gaseous Zr(vinyl)(NMe2)3⁻, doublet, anion of: tris(dimethylamido)(vinyl)zirconium
functional: ωB97X-D3(BJ)
remark: the ion is at best metastable
lowest Hirshfeld group spin population among the N(CH3)2 ligands: 0.02
max. Hirshfeld spin on one NMe2 ligand: 0.04